First-principles data

Compound, Symmetry, Case, Theory, Remark, Result
Ge8Se3Te5, Cm, "(001) biaxial strain, ε = +3%", rev-vdW-DF2, doubtful: the gap is so narrow that the bands may be crossed or inverted, computed smallest direct gap 0.482 eV
ScGa3Al2N6, Cm, -, optB88-vdW, doubtful: it includes the strain energy of another functional's geometry, formation energy -1.31 eV per atom
Sn4S5Se3, Cm, "under biaxial strain of -1.5% in the (001) plane, other dimensions fixed", DFT-PBE, doubtful, hole mass (harmonic mean over directions) 0.680 m_e
HfSSe, C2/m, pressurized to 1.5 GPa, PET-MAD-S 1.6+D3(BJ) (machine-learned potential), -, volume 22.9 Å³ per atom
MoCo3, Pm-3m, lattice parameters set to TaCo3 values, rSCAN, -, density of states within about 0.2 eV of the Fermi level 0.567 states/eV per atom; mean Fermi velocity 2.837 10⁵ m/s; spin polarisation near the Fermi level 11.46 %; largest spin moment on one atom 0.582 μB
TiSn2S6, P-3m1, -, PET-OMat-S+D3(BJ) (machine-learned potential), without LO-TO splitting, highest zone-center phonon frequency 371 cm⁻¹
CsNaF2, R-3m, "under biaxial strain of +1.5% in the (0001) plane, other dimensions fixed", DFT-PBE, -, "energy relative to the unstrained cell 1.098 meV/atom; mean in-plane stress, positive in tension 0.892 GPa"
CuNi2AgAl4, P4/mmm, -, DFT (LDA), -, volume 12.6 Å³ per atom
WIrCoAl, P4mm, -, DFT-PBE, -, density of states within about 0.2 eV of the Fermi level 0.425 states/eV per atom; mean Fermi velocity 4.421 10⁵ m/s
Pd4SiGe3, P2_1/m, pressurized to 12 GPa, DFT-PBE, -, computed band gap 0.00 eV
tetragonal Nb5Ge3, -, -, PET-OMat-S (machine-learned potential), -, volume 17.0 Å³ per atom
Zr3Ge3N8, R-3m, -, PET-OMat-S (machine-learned potential), without LO-TO splitting, highest zone-center phonon frequency 805 cm⁻¹